{"formula": "polar orthorhombic ZrO2 (space group Pca2_1) with 6.25% of the cations replaced by La and 6.25% by Ta", "case": "(001) layer biaxially strained by -2%, one Zr28La2Ta2O64 quasirandom cell, no configurational averaging", "xc": "r²SCAN+rVV10", "mean polar displacement of the anions from their fluorite sites [Å]": 0.294}
{"formula": "amorphous In-Zn-O with In:Zn = 1:2", "case": "O atom (bonded to 1 In and 3 Zn; 3.15 Å from the defect) at an O vacancy (charge 0; the missing O was bonded to 2 In and 1 Zn; nearest metals Zn at 1.6 Å, In at 1.7 Å, In at 1.8 Å, In at 3.3 Å and Zn at 3.6 Å)", "xc": "r2SCAN meta-GGA", "remark": "such values missed their lab check; a learned potential made the glass", "quadrupole coupling C_Q of ¹⁷O [MHz]": 2.29, "field-gradient asymmetry η": 0.45}
{"formula": "hexagonal lanthanum sesquioxide", "case": "vanadium on the La site, N↑ − N↓ equivalent to 1 μB at q = +3 and 0 μB at q = +2", "xc": "r2SCAN meta-GGA", "remark": "one charge would lose its carrier to a band; such energies were too low in their lab check", "vertical emission energy if radiative (electron capture at charge +3) [eV]": 3.49}
{"formula": "the gas-phase protolysis SiHCl2OCH3 + CH3OH → SiHCl(OCH3)2 + HCl", "xc": "ωB97X-D3(BJ)", "Si-Cl distance (reacting bond in the first reactant) [Å]": 2.04, "Si-Cl Mayer bond order (reacting bond in the first reactant)": 1.17, "Hirshfeld charge on the Si in the first reactant [e]": 0.41, "H-O distance (reacting bond in the second reactant) [Å]": 0.96, "H-O Mayer bond order (reacting bond in the second reactant)": 0.98}
{"formula": "amorphous Ga-Zn oxide (Ga:Zn = 2:1)", "case": "Ga atom (bonded to 4 O; 3.28 Å from the defect) at an O vacancy (charge +2; the missing O was bonded to 2 Ga and 1 Zn; nearest metals Zn at 2.4 Å, Ga at 2.5 Å, Ga at 2.8 Å, Ga at 2.9 Å and Zn at 3.3 Å)", "xc": "HSE06 on r²SCAN geometries", "remark": "such values missed their lab check; a learned potential made the glass; the sign means little, as η is near 1", "quadrupole coupling C_Q of ⁷¹Ga [MHz]": -15.8}
{"formula": "hmds⁻ + AsCl2 channel of dissociative electron attachment to gaseous AsCl2(hmds)", "case": "hmds: bis(trimethylsilyl)amido", "xc": "ωB97M-V//ωB97X-D3(BJ)", "remark": "not checked against measurements", "thermochemical threshold energy at 0 K [eV]": 0.60}
{"formula": "SiH4 adsorbed on Mo(321) precovered with 7.2 Br per nm²", "case": "1.11 nm² cell", "xc": "r²SCAN+rVV10//rev-vdW-DF2", "remark": "the same calculation in rev-vdW-DF2 missed its lab check on clean surfaces; an adsorbed state may be short-lived; it may split as it lands", "adsorption energy (negative if bound) [eV]": -0.38}
{"formula": "N_O with added F near the a-SiO2/a-InGaZnO4 interface", "case": "1.3 Å deep in a-InGaZnO4, measured from interface 1", "xc": "HISS", "remark": "one site in one model; shallow levels aren't counted; includes a wider rearrangement of the stack; its depth differs with its charge", "stable charge with the Fermi level at the VBM of amorphous InGaZnO4 [e]": 6, "stable charge with the Fermi level at the CBM of amorphous InGaZnO4 [e]": -2}
{"formula": "gas-phase conversion of Zn(C2H5)(NH2) to Zn(NH2)2 via protonolysis by NH3 with release of C2H6", "xc": "transition-state theory with Eckart tunneling on ωB97M-V//ωB97X-D3(BJ)", "remark": "this method missed its lab check on rates", "log10 of the reaction probability per collision (100 °C, high-pressure limit)": -18.9, "log10 of the reaction probability per collision (200 °C, high-pressure limit)": -16.0, "log10 of the reaction probability per collision (300 °C, high-pressure limit)": -14.0, "log10 of the reaction probability per collision (400 °C, high-pressure limit)": -12.6}
{"formula": "RP Ba5Ti4O13", "case": "stress-free, space group Fmm2, the ideal Ruddlesden-Popper cell's axes a ≤ b, single domain at 0 K and fixed strain", "xc": "DFT-LDA", "remark": "the same calculation in r2SCAN+rVV10 missed its lab check; functionals disagree over twofold along one direction; the cell is polar, so this may be a frozen ferroelectric's response", "lowest principal static permittivity": 47.9, "middle principal static permittivity": 82.7, "highest principal static permittivity": 128}
{"formula": "hydroxylated anatase TiO2(001), with 4.7 terminal OH per nm²", "case": "surface Ti atom (bonded to 6 O; 1.5 Å below the adsorbate-free surface's top heavy atom) beside intact adsorbed SiH2Cl2, coverage 0.78 per nm²", "xc": "r²SCAN+rVV10", "remark": "the real surface's full reconstruction is left out; partly dissociated, with a bond stretched by over 18%", "shortest bond length Ti-O [Å]": 1.80, "longest bond length Ti-O [Å]": 2.15}
{"formula": "Al2O3-on-GaN heterostructure with (0001) substrate orientation", "case": "O atom (bonded to 3 Al at 1.79 to 1.84 Å; 5.2 Å from the defect's centre; 3.1 Å into the amorphous Al2O3 from the interface at the Ga face (0001) of GaN) at an O vacancy (charge +2; 1.1 Å into the amorphous Al2O3 from the interface at the Ga face (0001) of GaN) in a stack", "xc": "PBEsol ΔSCF on HSE06 geometries", "remark": "atoms' shifts narrowly missed their lab check; one small model of the interface; the glass has partly ordered; includes a wider rearrangement of the stack", "core-level O 1s binding-energy shift (relative to the mean line inside the amorphous Al2O3 without the defect) [eV]": 0.51, "initial-state part of the O 1s shift (relative to the mean line inside the amorphous Al2O3 without the defect) [eV]": 0.71, "final-state (screening) part of the O 1s shift (relative to the mean line inside the amorphous Al2O3 without the defect) [eV]": -0.20}
{"formula": "monoclinic hafnium(IV) oxide", "case": "N–Ta complex (N(O)–Ta(Hf)), O site type: 4 × Hf at mean 2.20 Å, spin polarization 1 μB at q = -1 and 2 μB at q = -2", "xc": "r2SCAN meta-GGA", "remark": "the pair isn't bound at some charges; one charge would lose its carrier to a band; from an extrapolated curve; such barriers missed their lab check, and real ones can be far lower", "Marcus capture barrier (electron capture at charge -1) [eV]": 0.20}
{"formula": "pristine W(110) slab", "case": "band of the antisymmetric W-C stretch of C bonded to O and three W (one mode per cell) at the reacting site after the step Ru(dmbd)(CO)3 → Ru(dmbd)(CO)2* + CO* (dmbd = 2,3-dimethylbutadiene), cell area 1.1 nm²", "xc": "DFT (PBEsol)", "remark": "such values missed their lab check in r2SCAN+rVV10; the product may have lower forms", "harmonic wavenumber [cm-1]": 429}
{"formula": "an adatom of Al on free-standing monolayer SnS (puckered)", "xc": "r²SCAN+rVV10", "remark": "not checked against measurements", "formation energy when neutral (from fcc Al) [eV]": 1.92}
{"formula": "the gas-phase reaction MoH2Cp2 + SiCl(OSiH3)3 → MoHCp2Cl + SiH(OSiH3)3", "case": "second reactant: a molecular model of a chloride; surface modeled: silica", "xc": "transition-state theory with Eckart tunneling on r²SCAN-D4//ωB97X-D3(BJ)", "remark": "not checked against measurements; another path may be far faster", "log10 of the rate constant in cm³ molecule⁻¹ s⁻¹ (100 °C, high-pressure limit)": -36.9, "log10 of the rate constant in cm³ molecule⁻¹ s⁻¹ (200 °C, high-pressure limit)": -32.6, "log10 of the rate constant in cm³ molecule⁻¹ s⁻¹ (300 °C, high-pressure limit)": -29.8, "log10 of the rate constant in cm³ molecule⁻¹ s⁻¹ (400 °C, high-pressure limit)": -27.8}
{"formula": "gaseous LaH(iPr)2", "case": "name: hydridodiisopropyllanthanum", "xc": "binary-encounter-Bethe (BEB) theory on Hartree-Fock orbitals with an ωB97M-V threshold", "remark": "not checked against measurements", "total electron-impact ionization cross section at 50 eV [Å²]": 22.5, "total electron-impact ionization cross section at 70 eV [Å²]": 23.3, "total electron-impact ionization cross section at 100 eV [Å²]": 22.3, "total electron-impact ionization cross section at 200 eV [Å²]": 17.3, "total electron-impact ionization cross section at 500 eV [Å²]": 9.93, "total electron-impact ionization cross section at 1000 eV [Å²]": 5.97}
{"formula": "O vacancy near the interface of a-Al2O3 on In2O3(001) in the bixbyite (Ia-3) structure", "case": "0.1 Å deep in a-Al2O3, measured from interface 1", "xc": "HSE06 hybrid DFT", "remark": "one site in one model; a nearby site is lower; a lower state of another sort isn't counted; includes a wider rearrangement of the stack; a lower structure may be missing; this method missed its lab check", "transition level above valence band of bixbyite In2O3 (+2/0) [eV]": 2.51}
{"formula": "2H-aluminium nitride", "case": "Sc–Ti complex (Sc(Al)–Ti(Al)), charge -1, spin 1, about Cs symmetry, nucleus: Ti with 4 N at 2.03 to 2.22 Å, part of the defect and with the most spin", "xc": "HSE06 hybrid DFT", "remark": "transition-metal guests' couplings missed their lab check; much of the isotropic part may be the PAW potential's error; the orbital term is left out, and may be large", "isotropic ⁴⁷Ti hyperfine coupling a [MHz]": 24.0}
{"formula": "first transition state for cleavage of the Ge–Si bond in the SiGe cluster model GeH(OH)2-SiH3 by NH2O⁻ in aqueous solution", "case": "3 further explicit waters, etchant at 1 mol/L, associative path; at this point: Ge-O forms and H transfer", "xc": "B3LYP-D4/C-PCM", "Ge-Si distance (bond to the leaving group) [Å]": 2.387, "magnitude of the imaginary frequency [cm-1]": 722, "Ge-O distance (forming bond) [Å]": 2.689, "angle between the forming bond and the bond to the leaving group [degrees]": 72}
{"formula": "SiH3N(CH3)2 on Si-terminated NiSi2(111) with 8.7 Cl atoms per nm² preadsorbed", "case": "surface cell area 1.15 nm²", "xc": "RPBE//rev-vdW-DF2", "remark": "the same calculation in rev-vdW-DF2 missed its lab check on clean surfaces; the surface itself rearranges", "adsorption energy (negative if bound) [eV]": 0.19}
{"formula": "β-Ga2O3", "sg": "C2/m", "case": "Li on Ga's site, charge -1, spin 1/2, on the Ga site with 4 O at a mean 1.84 Å, about Cs symmetry, nucleus: Ga with 6 O at 1.84 to 2.13 Å, 4.3 Å from the atom with the most spin, mean of 2 alike", "xc": "HSE06 hybrid DFT", "quadrupole coupling eQVzz/h of ⁶⁹Ga [MHz]": -25.8, "field-gradient asymmetry η": 0.59, "net spin on the atom (in its Voronoi cell) [electrons]": 0.000}
{"formula": "antimonselite (diantimony triselenide)", "case": "Mg on the Sb site (Mg(Sb)), 4c Wyckoff site, 6 Se neighbors, mean distance 2.95 Å", "xc": "r²SCAN+rVV10 with HSE06 band edges", "remark": "this method missed its lab check", "transition level above valence band (+1/-1) [eV]": 0.32, "transition level below conduction band (+1/-1) [eV]": 1.09}
{"formula": "rhombohedral YOF", "sg": "R-3m", "case": "Se on O's site", "xc": "r²SCAN with HSE06 band edges", "zero phonon line (electron capture at charge +2) [eV]": 4.35, "relaxation energy (electron capture at charge +2) [eV]": 2.88, "mean phonon energy (electron capture at charge +2) [meV]": 44, "lower bound on the Huang Rhys factor (electron capture at charge +2)": 65.1, "classical barrier to nonradiative capture (electron capture at charge +2) [eV]": 0.19, "emission width at 300 K (electron capture at charge +2) [eV]": 1.01}
{"formula": "polar orthorhombic (Pca21) ZrO2 with Y on 12.5% of the cation sites, Si on 6.25% of the cation sites and compensating vacancies on 3.12% of the O sites", "case": "stress-free, one quasi-random Zr26Y4Si2O62 cell", "xc": "r2SCAN meta-GGA", "remark": "not checked against measurements", "Hill bulk modulus [GPa]": 183, "Hill shear modulus [GPa]": 79}
{"formula": "amorphous In-Ga-Zn oxide (In:Ga:Zn = 1:1:2)", "case": "O atom (bonded to 2 Ga and 1 Zn at 1.84 to 2.03 Å), defect-free, quenched sample 8", "xc": "r2SCAN meta-GGA", "remark": "such values missed their lab check; a learned potential made the glass", "quadrupole coupling C_Q of ¹⁷O [MHz]": 3.90, "field-gradient asymmetry η": 0.38}
{"formula": "β-Si3N4(0001) (OH: 6.0 nm⁻², NH: 6.0 nm⁻²)", "case": "band of the bend of NH bonded to two Si (mixed with the torsion of OH bonded to Si; the lower in wavenumber of 2 such; 2 modes per cell) at the reacting site before the step O-H* + HfCl4 → O-HfCl3* + HCl, cell area 1.5 nm²", "xc": "r²SCAN+rVV10", "share of the named motion in the band [%]": 72}
{"formula": "cubic gallium monophosphide", "case": "Cu on the Ga site (Cu(Ga)), charge -1, spin 1/2, about C1 symmetry, nucleus: P with 4 Ga at 2.36 to 2.38 Å, 5.89 Å from the atom with the most spin, mean of 2 alike", "xc": "PBEsol on HSE06 geometries", "remark": "the isotropic part lacks core polarization; in a test radical the isotropic part was over 25% off the all-electron value", "isotropic ³¹P hyperfine coupling a [MHz]": 20.6, "axial ³¹P hyperfine coupling b (A∥ = a + 2b) [MHz]": 11.1}
{"formula": "gaseous IrF3", "case": "name: iridium trifluoride", "xc": "G0W0@ωB97X-D3(BJ)//ωB97X-D3(BJ)", "remark": "not checked against measurements", "binding energy of occupied level 7 (counted from the highest, with levels of like energy grouped) [eV]": 15.3, "binding energy of occupied level 8 (counted from the highest, with levels of like energy grouped) [eV]": 15.3, "binding energy of occupied level 9 (counted from the highest, with levels of like energy grouped) [eV]": 15.9, "binding energy of occupied level 10 (counted from the highest, with levels of like energy grouped) [eV]": 16.1, "binding energy of occupied level 11 (counted from the highest, with levels of like energy grouped) [eV]": 16.7, "binding energy of occupied level 12 (counted from the highest, with levels of like energy grouped) [eV]": 16.9}
{"formula": "wurtzite GaN", "sg": "P63mc", "case": "P on N's site next to a vacancy of N, charge -1, Cs symmetry, local vibrational mode: the highest of 3, mainly a stretch of Ga-P, in a phonon gap", "xc": "PBEsol at r²SCAN's lattice", "remark": "its lab check passed, but had no case like this", "harmonic wavenumber [cm-1]": 440}
{"formula": "TiSi2", "sg": "Cmcm", "case": "Sc on Ti's site", "xc": "r2SCAN meta-GGA", "remark": "not checked against measurements", "solution energy (against bulk Sc and bulk Ti) [eV]": 0.21}
{"formula": "CH3 adsorbed on Al/Rh-terminated RhAl(110) precovered with 4.0 Cl per nm²", "case": "1.01 nm² cell", "xc": "r²SCAN+rVV10//rev-vdW-DF2", "remark": "the same calculation in rev-vdW-DF2 missed its lab check on clean surfaces", "adsorption energy (negative if bound) [eV]": -1.48, "change in adsorption energy from the clean surface (positive if weaker) [eV]": 0.43}